Relaxed structures from a DFT study of these cases:
- C on N's site with added H near the interface of Al2O3 on GaN(0001)
- C on N's site near the interface of Al2O3 on GaN(0001)

They can include metastable forms and reference structures, such as a clean host or a free molecule. Learned potentials proposed many of the starting structures, and made any amorphous part.

A periodic cell (Al52CGa75H5N74O79), relaxed in r2SCAN:
286
Lattice="11.4785 0 0 -0.4415 11.47 0 -0.3313 -0.3754 23.6772" pbc="T T T"
N 7.862 5.496 0.037
N 0.793 10.087 0.037
N 8.74 2.456 0.11
N 2.526 4.004 0.08
N 10.954 4.784 0.121
N 6.539 0.172 0.231
N 0.337 1.685 0.187
N 4.75 6.264 0.167
N 6.964 8.554 0.15
N 3.906 9.365 0.19
N 1.685 7.061 0.251
N 10.045 7.833 0.293
N 9.154 10.888 0.285
Ga 5.16 1.483 0.673
Ga 2.159 2.192 0.699
Ga 7.356 3.737 0.674
Ga 4.314 4.467 0.747
Ga 2.545 10.626 0.743
Ga 10.475 3.006 0.765
Ga 1.224 5.241 0.799
Ga 9.576 6.002 0.8
Ga 6.558 6.75 0.77
Ga 3.483 7.572 0.816
Ga 0.343 8.356 0.832
Ga 5.671 9.827 0.826
Ga 10.966 11.336 0.797
Ga 8.3 0.731 0.851
Ga 8.684 9.083 0.886
N 5.186 1.439 2.663
N 2.113 2.195 2.668
N 10.502 2.966 2.716
N 7.397 3.726 2.673
N 4.311 4.486 2.707
N 1.228 5.259 2.741
N 9.612 6.013 2.748
N 6.534 6.786 2.729
N 2.541 10.62 2.706
N 10.954 11.371 2.739
N 8.288 0.689 2.777
N 3.439 7.56 2.754
N 0.355 8.328 2.767
N 8.724 9.089 2.807
N 5.651 9.853 2.762
Ga 3.433 0.932 3.342
Ga 5.642 3.211 3.332
Ga 2.554 3.968 3.349
Ga 6.508 0.183 3.369
Ga 0.354 1.694 3.357
Ga 8.726 2.481 3.369
Ga 10.938 4.744 3.376
Ga 7.841 5.496 3.359
Ga 4.767 6.268 3.35
Ga 1.675 7.04 3.389
Ga 10.058 7.8 3.386
Ga 6.958 8.566 3.407
Ga 3.871 9.357 3.367
Ga 0.797 10.11 3.4
Ga 9.18 10.881 3.4
N 6.518 0.176 5.317
N 3.425 0.925 5.303
N 0.348 1.685 5.315
N 8.738 2.462 5.324
N 5.644 3.217 5.293
N 2.549 3.966 5.305
N 10.933 4.737 5.327
N 7.851 5.51 5.311
N 4.768 6.279 5.301
N 1.667 7.031 5.339
N 10.061 7.801 5.335
N 6.969 8.583 5.349
N 3.869 9.354 5.317
N 0.785 10.1 5.344
N 9.186 10.874 5.348
Ga 4.318 4.494 5.924
Ga 1.222 5.231 5.945
Ga 3.448 7.561 5.929
Ga 11.391 -0.091 5.994
Ga 8.288 0.674 5.963
Ga 5.186 1.441 5.95
Ga 2.106 2.189 5.973
Ga 10.506 2.951 5.974
Ga 7.407 3.732 5.952
Ga 9.611 6.02 5.965
Ga 6.535 6.789 5.951
Ga 0.341 8.316 5.976
Ga 8.749 9.085 5.98
Ga 5.636 9.864 5.961
Ga 2.546 10.619 5.979
N 8.291 0.661 7.915
N 5.172 1.445 7.897
N 2.097 2.184 7.934
N 10.512 2.935 7.934
N 7.413 3.736 7.902
N 4.314 4.509 7.869
N 1.206 5.199 7.908
N 9.611 6.02 7.916
N 6.55 6.811 7.894
N 3.447 7.561 7.874
N 0.356 8.291 7.928
N 8.774 9.083 7.932
N 5.634 9.875 7.907
N 2.531 10.614 7.931
N -0.074 -0.106 7.952
Ga 1.697 6.97 8.435
Ga 8.732 2.444 8.542
Ga 5.633 3.23 8.506
Ga 2.577 3.959 8.541
Ga 4.783 6.296 8.498
Ga 6.983 8.613 8.521
Ga 3.868 9.353 8.548
Ga 6.509 0.199 8.558
Ga 3.422 0.919 8.59
Ga 0.348 1.662 8.63
Ga 10.891 4.731 8.566
Ga 7.846 5.524 8.56
Ga 10.077 7.783 8.605
Ga 0.783 10.072 8.621
Ga 9.193 10.876 8.585
H 1.573 8.024 9.994
N 5.622 3.262 10.431
N 4.822 6.327 10.418
N 6.488 0.266 10.505
N 3.389 0.935 10.545
N 8.733 2.457 10.478
N 2.585 4.003 10.501
N 10.857 4.74 10.536
N 7.821 5.531 10.522
N 6.988 8.676 10.453
N 3.874 9.4 10.488
N 9.213 10.899 10.533
N 0.342 1.651 10.627
C 1.725 7.12 10.594
N 10.045 7.766 10.567
N 0.782 10.031 10.6
Ga 7.384 3.722 11.05
Ga 1.19 5.26 10.963
Ga 10.467 2.935 11.139
Ga 4.372 4.574 11.067
Ga 6.537 6.874 11.084
Ga 3.55 7.602 11.127
Ga 8.757 9.128 11.11
Ga 5.641 9.942 11.063
Ga 8.276 0.681 11.181
Ga 5.139 1.53 11.171
Ga 2.119 2.237 11.202
Ga 2.534 10.617 11.217
Ga -0.074 -0.175 11.306
Ga 9.532 6.016 11.279
Ga 0.253 8.273 11.4
H 8.312 0.627 12.715
O 1.07 5.066 12.809
O 6.626 7.391 12.849
O 4.789 1.95 12.945
O 7.314 3.38 12.877
O 4.774 4.789 12.914
O 3.952 7.529 12.92
O 9.088 8.99 12.941
O 5.373 10.008 12.886
O 1.833 2.486 13.042
O 10.387 3.016 13.077
O 9.057 6.139 13.146
O -0.241 10.724 13.106
O 2.571 10.846 13.107
O 0.194 7.888 13.27
Al 5.601 3.321 13.743
Al 8.176 7.685 13.684
Al 0.501 3.617 13.78
Al 5.34 8.391 13.822
Al 8.724 2.912 13.885
Al 4.053 6.078 13.93
Al 4.19 10.886 13.932
Al 0.839 6.385 13.954
Al 10.568 9.242 14.117
Al 1.14 11.174 14.321
Al 2.833 2.432 14.529
O 8.641 1.341 14.756
O -0.289 5.235 14.831
O 2.44 6.206 14.751
Al 9.342 5.737 14.929
O 6.976 8.626 14.873
O 5.514 0.486 15.015
O 4.116 3.619 14.998
O 4.279 9.426 14.98
O 5.099 6.848 15.092
O 9.625 7.634 15.124
O 0.402 0.821 15.162
O 3.015 0.783 15.237
O 6.641 2.989 15.23
O 8.973 4.018 15.19
O 9.44 10.265 15.248
O 0.712 9.677 15.264
Al 10.136 0.526 15.374
O 1.35 3.178 15.358
Al 7.009 1.185 15.594
O 7.539 5.946 15.679
Al 7.957 9.65 15.967
Al 6.509 7.322 16.148
Al 7.458 4.225 16.297
Al 4.48 0.857 16.501
Al 2.435 6.508 16.5
Al 0.623 1.992 16.634
Al -0.142 5.071 16.633
O 7.237 11.103 16.565
Al 4.344 3.978 16.729
Al 4.079 9.172 16.667
O 10.321 1.456 16.85
O 2.593 8.233 16.844
O 0.757 6.513 16.881
Al 0.982 9.114 16.903
O 9.745 5.828 16.971
Al 9.616 7.612 17.036
O 7.969 8.283 17.11
O 6.135 1.454 17.211
O 3.806 2.387 17.287
O 5.92 4.531 17.378
O 3.229 5.229 17.417
O 5.331 8.069 17.363
O 10.771 8.9 17.446
O -0.001 3.566 17.518
O 3.968 10.767 17.463
O 8.501 3.826 17.78
Al 9.549 2.462 18.038
Al 7.131 0.381 18.084
O 1.5 1.398 18.117
O 1.557 9.863 18.487
Al 9.062 5.363 18.704
O 8.483 1.192 18.767
Al 3.304 2.332 18.979
O 9.694 7.225 19.014
Al 5.068 7.684 19.073
Al 10.266 9.309 19.125
Al 1.526 -0.011 19.21
Al 5.891 4.644 19.206
O 5.897 10.801 19.256
O -0.635 11.026 19.314
Al 0.309 3.471 19.389
O 2.134 3.684 19.354
Al 2.922 5.329 19.375
O 4.644 6.017 19.429
O 3.742 8.818 19.431
O 8.676 10.128 19.359
Al 4.082 10.66 19.363
O 10.556 2.202 19.509
O 10.704 4.962 19.464
O 1.667 6.649 19.46
O 3.389 0.613 19.603
Al 9.855 0.504 19.683
O 4.809 3.274 19.676
O 7.534 5.213 19.711
Al 1.939 8.452 19.659
Al -0.199 6.671 19.826
O 6.497 8.099 19.943
Al 7.106 9.694 19.868
O 0.111 8.508 20.087
O 1.575 -0.275 21.142
O 6.73 2.085 21.343
O 0.535 3.621 21.314
O 3.039 5.142 21.305
O 3.973 10.627 21.327
O 9.32 0.631 21.416
O 5.803 4.774 21.533
O 2.037 8.654 21.477
O 3.402 2.29 21.553
Al 5.239 2.94 21.558
O 8.959 3.857 21.582
O 10.785 6.322 21.566
O 7.235 9.764 21.639
Al 3.161 0.462 21.68
Al 7.601 5.133 21.653
O 8.02 6.923 21.729
O 4.827 7.645 21.745
O 10.02 9.265 21.741
Al 0.472 9.595 21.768
Al 8.345 2.133 21.899
Al 2.233 3.646 21.868
Al 10.606 4.519 21.914
Al 6.63 8.072 21.89
Al 4.475 5.899 21.982
Al 3.663 9.007 22.013
Al 9.627 7.528 22.145
Al 8.759 10.48 22.145
H -0.015 1.288 22.843
H 6.244 -0.233 22.887
H 1.35 6.712 22.908
N 5.261 2.863 23.648
N 3.093 0.51 23.651

A periodic cell (Al52CGa75H5N74O79), relaxed in r2SCAN:
286
Lattice="11.4785 0 0 -0.4415 11.47 0 -0.3313 -0.3754 23.6772" pbc="T T T"
N 7.863 5.505 0.031
N 0.793 10.099 0.028
N 8.741 2.465 0.101
N 2.526 4.013 0.084
N 10.955 4.796 0.116
N 6.966 8.562 0.144
N 6.542 0.182 0.224
N 0.338 1.697 0.181
N 4.753 6.273 0.153
N 1.688 7.071 0.241
N 3.909 9.376 0.183
N 10.048 7.841 0.28
N 9.156 10.896 0.278
Ga 5.163 1.494 0.668
Ga 2.159 2.201 0.7
Ga 7.357 3.746 0.669
Ga 4.316 4.478 0.744
Ga 2.546 10.636 0.738
Ga 8.303 0.741 0.844
Ga 10.476 3.019 0.759
Ga 1.225 5.254 0.796
Ga 9.579 6.013 0.795
Ga 6.558 6.758 0.763
Ga 3.487 7.581 0.807
Ga 0.346 8.366 0.822
Ga 5.674 9.838 0.82
Ga 10.966 11.348 0.789
Ga 8.689 9.09 0.878
N 5.191 1.454 2.655
N 2.115 2.213 2.666
N 10.508 2.983 2.711
N 7.402 3.739 2.669
N 4.314 4.5 2.705
N 1.232 5.275 2.736
N 9.618 6.025 2.743
N 6.537 6.795 2.722
N 3.445 7.573 2.744
N 2.545 10.633 2.7
N 10.957 11.386 2.73
N 8.295 0.702 2.769
N 0.36 8.34 2.755
N 8.73 9.1 2.799
N 5.657 9.865 2.755
Ga 3.437 0.95 3.331
Ga 5.646 3.226 3.328
Ga 4.769 6.282 3.349
Ga 6.515 0.198 3.356
Ga 0.358 1.708 3.352
Ga 8.734 2.494 3.363
Ga 2.554 3.988 3.351
Ga 10.947 4.76 3.378
Ga 7.848 5.509 3.354
Ga 1.679 7.056 3.384
Ga 10.066 7.812 3.383
Ga 6.965 8.575 3.395
Ga 3.875 9.368 3.36
Ga 0.797 10.122 3.389
Ga 9.185 10.893 3.392
N 6.528 0.194 5.304
N 3.431 0.954 5.287
N 0.355 1.701 5.309
N 8.751 2.476 5.319
N 5.652 3.232 5.29
N 2.55 3.994 5.307
N 10.95 4.757 5.329
N 7.86 5.524 5.306
N 4.769 6.296 5.301
N 1.674 7.054 5.329
N 10.073 7.815 5.33
N 6.979 8.59 5.337
N 3.875 9.372 5.313
N 0.785 10.116 5.329
N 9.191 10.887 5.34
Ga 5.193 1.453 5.938
Ga 7.419 3.745 5.942
Ga 4.321 4.507 5.922
Ga 6.539 6.798 5.944
Ga 3.443 7.575 5.936
Ga 5.653 9.879 5.933
Ga 2.541 10.65 5.945
Ga -0.082 -0.075 5.987
Ga 8.297 0.688 5.955
Ga 2.11 2.215 5.965
Ga 10.519 2.973 5.972
Ga 1.234 5.271 5.978
Ga 9.624 6.033 5.962
Ga 0.355 8.331 5.982
Ga 8.758 9.095 5.971
N -0.071 -0.084 7.944
N 8.299 0.672 7.91
N 5.184 1.449 7.888
N 2.102 2.215 7.927
N 10.53 2.959 7.933
N 7.432 3.743 7.892
N 4.324 4.518 7.871
N 1.23 5.269 7.932
N 9.625 6.031 7.912
N 6.553 6.811 7.891
N 3.457 7.599 7.88
N 0.36 8.329 7.924
N 8.776 9.092 7.922
N 5.665 9.892 7.881
N 2.526 10.662 7.89
Ga 3.882 9.411 8.429
Ga 8.752 2.452 8.528
Ga 5.652 3.234 8.481
Ga 2.572 3.995 8.541
Ga 7.864 5.531 8.548
Ga 4.775 6.313 8.483
Ga 6.992 8.61 8.507
Ga 6.522 0.204 8.553
Ga 3.425 0.954 8.575
Ga 0.359 1.678 8.623
Ga 10.926 4.758 8.57
Ga 1.7 7.072 8.599
Ga 10.091 7.797 8.592
Ga 0.796 10.092 8.608
Ga 9.201 10.881 8.572
N 5.684 3.208 10.406
N 4.854 6.249 10.412
N 6.988 8.636 10.445
N 3.836 9.571 10.389
N 6.481 0.207 10.511
N 3.4 0.986 10.539
N 8.749 2.426 10.467
N 2.612 3.971 10.51
N 10.869 4.723 10.548
N 7.851 5.519 10.511
N 10.07 7.77 10.55
H 3.238 8.747 10.489
N 9.21 10.882 10.521
N 0.353 1.647 10.628
C 1.702 7.051 10.577
N 0.795 10.069 10.578
Ga 7.431 3.71 11.027
Ga 4.42 4.462 11.049
Ga 1.206 5.221 11.011
Ga 10.476 2.923 11.128
Ga 6.554 6.834 11.085
Ga 8.775 9.104 11.095
Ga 5.653 9.875 11.067
Ga 8.278 0.655 11.171
Ga 5.165 1.503 11.171
Ga 2.116 2.247 11.222
Ga 2.484 10.732 11.224
Ga 9.564 6.024 11.274
Ga 3.435 7.083 11.308
Ga 0.359 8.255 11.279
Ga -0.527 11.289 11.293
H 8.302 0.604 12.707
O 4.831 1.971 12.937
O 7.371 3.363 12.861
O 4.848 4.749 12.873
O 1.086 5.026 12.861
O 6.607 7.328 12.851
O 9.059 8.973 12.932
O 5.309 9.851 12.866
O 3.899 7.319 13.016
O 1.842 2.483 13.075
O 10.401 2.991 13.075
O 9.053 6.122 13.137
O -0.246 10.734 13.093
O 2.576 10.86 13.118
O 0.201 7.891 13.229
Al 5.687 3.322 13.673
Al 8.159 7.66 13.678
Al 0.486 3.603 13.802
Al 5.293 8.233 13.846
Al 8.764 2.884 13.872
Al 0.819 6.389 13.95
Al 4.194 10.763 13.929
Al 4.019 5.826 14.091
Al 10.569 9.226 14.065
Al 1.123 11.213 14.31
Al 2.814 2.506 14.581
O 8.618 1.328 14.754
O -0.32 5.244 14.842
O 2.372 6.189 14.832
Al 9.321 5.719 14.925
O 6.948 8.573 14.874
O 5.491 0.412 14.983
O 4.02 3.862 14.98
O 4.24 9.323 14.983
O 0.364 0.842 15.138
O 5.096 6.747 15.132
O 9.619 7.616 15.118
O 6.564 2.979 15.23
O 8.959 3.984 15.189
O 9.428 10.235 15.22
O 2.987 0.851 15.258
O 0.727 9.72 15.262
Al 10.108 0.492 15.376
O 1.31 3.197 15.395
Al 6.977 1.149 15.564
O 7.533 5.914 15.654
Al 7.947 9.609 15.947
Al 6.506 7.279 16.167
Al 7.445 4.202 16.296
Al 4.459 0.839 16.474
O 7.233 11.074 16.539
Al 0.59 1.965 16.632
Al -0.192 5.023 16.637
Al 2.353 6.494 16.571
Al 4.347 4.04 16.74
Al 4.044 9.129 16.682
O 10.305 1.382 16.872
O 2.53 8.224 16.879
Al 0.972 9.192 16.91
O 9.702 5.806 16.969
O 0.703 6.424 17.019
Al 9.627 7.597 17.033
O 7.965 8.251 17.103
O 6.116 1.414 17.178
O 3.818 2.422 17.227
O 5.927 4.554 17.39
O 5.313 8.044 17.366
O 10.77 8.909 17.433
O 3.941 10.749 17.435
O -0.094 3.511 17.52
O 3.231 5.254 17.464
O 8.481 3.801 17.78
Al 9.563 2.457 18.029
Al 7.135 0.364 18.059
O 1.509 1.402 18.099
O 1.557 9.896 18.498
Al 9.05 5.351 18.697
O 8.47 1.19 18.756
Al 3.282 2.339 18.921
O 9.701 7.228 18.998
Al 5.062 7.684 19.084
Al 10.26 9.305 19.119
Al 1.517 0.008 19.224
Al 5.887 4.649 19.226
O 5.886 10.796 19.232
O 2.11 3.682 19.33
O 8.667 10.126 19.343
Al 4.069 10.669 19.344
O -0.642 11.026 19.314
Al 0.29 3.464 19.401
Al 2.921 5.323 19.393
O 3.737 8.826 19.418
O 10.548 2.187 19.522
O 10.695 4.955 19.46
O 4.645 6.022 19.463
O 1.683 6.653 19.495
O 3.391 0.634 19.581
Al 9.839 0.496 19.674
O 4.784 3.282 19.656
O 7.535 5.216 19.711
Al 1.937 8.459 19.654
Al -0.189 6.667 19.801
O 6.497 8.102 19.939
Al 7.097 9.7 19.861
O 0.112 8.511 20.072
O 1.573 -0.251 21.14
O 6.724 2.094 21.332
O 0.533 3.622 21.316
O 3.039 5.128 21.308
O 3.968 10.64 21.312
O 9.305 0.63 21.408
O 5.805 4.771 21.518
O 10.787 6.327 21.549
O 2.035 8.677 21.471
O 3.403 2.295 21.564
Al 5.229 2.941 21.551
O 8.959 3.862 21.578
O 7.23 9.772 21.631
Al 3.163 0.474 21.681
Al 7.603 5.138 21.652
O 8.021 6.929 21.723
O 4.824 7.657 21.738
O 10.019 9.273 21.728
Al 0.47 9.61 21.76
Al 8.34 2.138 21.89
Al 2.23 3.642 21.879
Al 10.605 4.529 21.91
Al 6.63 8.078 21.885
Al 4.477 5.904 21.965
Al 3.662 9.022 22.007
Al 9.631 7.533 22.132
Al 8.755 10.483 22.14
H -0.012 1.302 22.837
H 6.247 -0.221 22.88
H 1.352 6.72 22.898
N 5.263 2.874 23.644
N 3.094 0.52 23.65

A periodic cell (Al52CGa75H5N74O79), relaxed in r2SCAN:
286
Lattice="11.4785 0 0 -0.4415 11.47 0 -0.3313 -0.3754 23.6772" pbc="T T T"
N 7.86 5.499 0.036
N 0.792 10.09 0.034
N 8.739 2.46 0.105
N 2.525 4.008 0.078
N 10.953 4.789 0.119
N 6.962 8.556 0.148
N 6.538 0.175 0.225
N 0.335 1.691 0.183
N 4.748 6.266 0.167
N 3.904 9.366 0.187
N 1.683 7.065 0.251
N 10.044 7.836 0.291
N 9.153 10.893 0.28
Ga 5.159 1.486 0.668
Ga 2.158 2.195 0.695
Ga 7.354 3.74 0.669
Ga 4.313 4.468 0.744
Ga 2.544 10.629 0.737
Ga 8.298 0.737 0.844
Ga 10.474 3.013 0.761
Ga 1.223 5.245 0.797
Ga 9.575 6.006 0.796
Ga 6.556 6.752 0.766
Ga 3.481 7.574 0.815
Ga 0.341 8.36 0.83
Ga 5.668 9.832 0.82
Ga 10.964 11.341 0.789
Ga 8.682 9.088 0.879
N 5.184 1.445 2.659
N 2.111 2.203 2.665
N 10.501 2.979 2.713
N 7.396 3.732 2.67
N 4.31 4.49 2.705
N 1.229 5.267 2.742
N 9.612 6.019 2.746
N 6.532 6.79 2.726
N 2.538 10.626 2.702
N 10.95 11.383 2.732
N 8.285 0.698 2.771
N 3.437 7.564 2.755
N 0.351 8.336 2.769
N 8.718 9.098 2.801
N 5.645 9.86 2.756
Ga 3.432 0.938 3.336
Ga 5.642 3.216 3.328
Ga 2.553 3.975 3.349
Ga 4.767 6.27 3.347
Ga 6.506 0.189 3.363
Ga 0.351 1.706 3.35
Ga 8.727 2.49 3.365
Ga 10.941 4.754 3.379
Ga 7.842 5.501 3.354
Ga 1.672 7.048 3.388
Ga 10.049 7.808 3.379
Ga 6.951 8.573 3.396
Ga 3.867 9.362 3.363
Ga 0.792 10.124 3.391
Ga 9.175 10.892 3.39
N 6.515 0.183 5.313
N 3.424 0.931 5.297
N 0.344 1.704 5.308
N 8.742 2.475 5.322
N 5.647 3.222 5.29
N 2.55 3.977 5.307
N 10.946 4.757 5.334
N 7.855 5.517 5.307
N 4.768 6.281 5.299
N 1.661 7.047 5.35
N 10.048 7.816 5.329
N 6.955 8.592 5.337
N 3.86 9.356 5.316
N 0.775 10.119 5.336
N 9.178 10.89 5.337
Ga 5.184 1.447 5.946
Ga 7.408 3.74 5.95
Ga 4.321 4.495 5.924
Ga 6.539 6.797 5.939
Ga 3.446 7.561 5.927
Ga 0.333 8.332 5.939
Ga 11.379 -0.067 5.984
Ga 8.282 0.689 5.96
Ga 2.104 2.195 5.963
Ga 10.508 2.973 5.979
Ga 1.234 5.249 5.966
Ga 9.615 6.03 5.962
Ga 8.728 9.105 5.964
Ga 5.625 9.873 5.957
Ga 2.539 10.626 5.97
N -0.113 -0.038 7.937
N 8.278 0.686 7.911
N 5.169 1.45 7.893
N 2.096 2.16 7.925
N 10.514 2.982 7.939
N 7.416 3.744 7.899
N 4.323 4.504 7.873
N 1.249 5.191 7.922
N 9.625 6.035 7.915
N 6.587 6.818 7.883
N 3.507 7.552 7.864
N 0.14 8.506 7.88
N 8.703 9.13 7.911
N 5.605 9.89 7.903
N 2.518 10.612 7.92
Ga 8.738 2.461 8.546
Ga 5.645 3.225 8.513
Ga 4.862 6.276 8.499
H 0.713 7.923 8.482
Ga 6.944 8.636 8.524
Ga 6.504 0.206 8.56
Ga 3.43 0.91 8.59
Ga 0.331 1.702 8.637
Ga 2.6 3.894 8.557
Ga 10.919 4.767 8.603
Ga 7.866 5.52 8.566
Ga 9.935 7.817 8.604
Ga 3.85 9.355 8.56
Ga 0.758 10.201 8.634
Ga 9.171 10.902 8.585
Ga 2.062 6.705 8.732
N 5.634 3.254 10.435
N 4.821 6.319 10.416
N 6.487 0.26 10.505
N 3.401 0.909 10.54
N 8.735 2.453 10.48
N 2.609 3.932 10.512
N 7.83 5.531 10.523
N 10.033 7.771 10.539
N 6.981 8.674 10.453
N 3.873 9.388 10.489
N 9.207 10.897 10.53
N 0.338 1.644 10.628
N 10.869 4.728 10.566
C 1.723 7.009 10.586
N 0.783 10.052 10.575
Ga 1.227 5.194 11.048
Ga 7.393 3.723 11.057
Ga 4.377 4.561 11.075
Ga 6.534 6.871 11.088
Ga 3.504 7.596 11.128
Ga 8.759 9.126 11.113
Ga 5.634 9.935 11.07
Ga 8.272 0.679 11.183
Ga 5.141 1.524 11.175
Ga 2.124 2.188 11.217
Ga 10.465 2.928 11.154
Ga 0.344 8.223 11.227
Ga 2.534 10.597 11.214
Ga 9.548 6.022 11.282
Ga -0.522 11.284 11.311
H 8.309 0.629 12.716
O 6.623 7.387 12.849
O 4.778 1.949 12.948
O 7.314 3.372 12.88
O 4.77 4.786 12.92
O 1.089 4.972 12.872
O 3.953 7.533 12.913
O 9.08 8.979 12.936
O 5.366 10.011 12.89
O 1.826 2.406 13.057
O 10.385 2.981 13.094
O 9.053 6.127 13.141
O -0.244 10.723 13.103
O 2.567 10.829 13.098
O 0.2 7.852 13.177
Al 5.601 3.316 13.749
Al 8.174 7.674 13.683
Al 0.503 3.548 13.808
Al 5.337 8.393 13.82
Al 8.718 2.896 13.897
Al 4.044 6.085 13.924
Al 0.829 6.365 13.925
Al 4.178 10.888 13.942
Al 10.587 9.208 14.068
Al 1.141 11.149 14.312
Al 2.854 2.394 14.524
O 2.43 6.213 14.745
O 8.651 1.324 14.763
O -0.293 5.238 14.849
Al 9.347 5.726 14.923
O 6.976 8.62 14.87
O 5.53 0.478 15.014
O 4.123 3.594 14.999
O 4.276 9.423 14.982
O 5.095 6.846 15.089
O 9.633 7.619 15.112
O 3.043 0.743 15.23
O 0.419 0.788 15.185
O 6.653 2.978 15.229
O 8.976 4.01 15.195
O 0.72 9.634 15.237
O 9.451 10.244 15.232
Al 10.147 0.501 15.378
O 1.37 3.14 15.369
Al 7.021 1.173 15.597
O 7.538 5.939 15.672
Al 7.967 9.642 15.956
Al 6.509 7.316 16.142
Al 7.461 4.219 16.297
Al 4.497 0.844 16.503
Al 2.429 6.501 16.495
Al 0.629 1.978 16.643
Al -0.149 5.077 16.644
O 7.249 11.092 16.568
Al 4.341 3.966 16.726
Al 4.081 9.163 16.668
O 10.328 1.447 16.849
O 2.597 8.223 16.846
O 0.756 6.512 16.907
Al 0.981 9.097 16.89
O 9.737 5.827 16.981
Al 9.62 7.611 17.025
O 7.973 8.276 17.101
O 6.145 1.444 17.212
O 3.811 2.372 17.284
O 5.919 4.522 17.373
O 3.226 5.22 17.411
O 5.336 8.063 17.363
O 10.772 8.9 17.439
O -0.003 3.563 17.516
O 3.978 10.758 17.467
O 8.501 3.822 17.784
Al 9.555 2.461 18.033
Al 7.141 0.371 18.085
O 1.51 1.399 18.13
O 1.557 9.857 18.477
Al 9.059 5.364 18.704
O 8.49 1.19 18.765
Al 3.291 2.322 18.97
O 9.697 7.232 19.019
Al 5.069 7.68 19.071
Al 10.266 9.301 19.119
Al 1.529 -0.022 19.21
Al 5.888 4.638 19.199
O 5.904 10.798 19.259
O -0.633 11.021 19.309
Al 0.308 3.471 19.389
O 2.132 3.683 19.352
Al 2.923 5.326 19.37
O 4.644 6.013 19.424
O 3.745 8.815 19.434
O 8.678 10.125 19.359
Al 4.09 10.656 19.363
O 10.56 2.2 19.507
O 10.703 4.962 19.465
O 1.671 6.646 19.466
O 3.394 0.606 19.606
Al 9.86 0.502 19.68
O 4.804 3.272 19.672
O 7.53 5.213 19.708
Al 1.942 8.45 19.654
Al -0.196 6.672 19.824
O 6.498 8.093 19.943
Al 7.11 9.687 19.866
O 0.114 8.51 20.086
O 1.576 -0.278 21.14
O 6.729 2.087 21.341
O 0.534 3.621 21.314
O 3.04 5.14 21.304
O 3.977 10.625 21.33
O 9.321 0.632 21.413
Al 5.236 2.941 21.55
O 5.802 4.773 21.533
O 2.038 8.652 21.476
O 3.4 2.289 21.553
O 8.959 3.86 21.579
Al 7.599 5.133 21.648
O 10.788 6.324 21.566
O 7.236 9.761 21.637
Al 3.163 0.46 21.674
O 8.02 6.922 21.728
O 4.827 7.643 21.744
O 10.021 9.265 21.741
Al 0.472 9.592 21.763
Al 8.345 2.135 21.893
Al 2.232 3.646 21.865
Al 10.606 4.522 21.91
Al 6.63 8.07 21.887
Al 4.474 5.897 21.981
Al 3.663 9.005 22.009
Al 9.627 7.529 22.142
Al 8.76 10.48 22.139
H -0.017 1.296 22.839
H 6.242 -0.229 22.881
H 1.348 6.717 22.908
N 3.091 0.513 23.648
N 5.26 2.866 23.645
